Computed values

amorphous SiO2 with 4.1 OH per nm², reaction O-H* + SiMe3Cl → O-SiMe2Cl* + CH4 (first ligand exchange), 1.45 nm² cell | transition-state theory on ωB97M-V//r2SCAN+rVV10 (remark: r2SCAN+rVV10 missed its lab check on barriers; one patch of a glass that a learned potential made) | log10 of the rate constant of crossing the barrier in s⁻¹ (from the adsorbed state, 300 °C): -6.7 | log10 of the rate constant of crossing the barrier in s⁻¹ (from the adsorbed state, 400 °C): -4.0
hydrogen-covered silicon (001) 2×1 surface, reaction H* + H* → H2(g) (recombinative desorption; both atoms leave one Ge atom) with both atoms from the first of two neighbouring top atoms that aren't dimerised (GeH-H and GeH-H), 2.36 nm² cell | transition-state theory on r2SCAN+rVV10 (remark: this method missed its lab check on barriers) | log10 of the rate constant of crossing the barrier in s⁻¹ (400 °C): 1.7 | log10 of the rate constant of crossing the barrier in s⁻¹ (600 °C): 4.4 | log10 of the rate constant of crossing the barrier in s⁻¹ (800 °C): 6.2 | log10 of the rate constant of crossing the barrier in s⁻¹ (1000 °C): 7.4
H-terminated Si(001)-(2×1) under +1.5% in-plane strain, reaction Ge (second layer) + Si (top layer) → Ge (top layer) + Si (second layer) (direct exchange between the top two layers; the two bonded atoms swap places directly, with no adatom or vacancy to help), 2.44 nm² cell | transition-state theory on rev-vdW-DF2//r2SCAN+rVV10 (remark: not checked against measurements; a bare dimer is flat rather than buckled in some state; on this stretched face a flat dimer may be lower) | log10 of the rate constant of crossing the barrier in s⁻¹ (400 °C): -11.4 | log10 of the rate constant of crossing the barrier in s⁻¹ (600 °C): -5.4 | log10 of the rate constant of crossing the barrier in s⁻¹ (800 °C): -1.7 | log10 of the rate constant of crossing the barrier in s⁻¹ (1000 °C): 0.9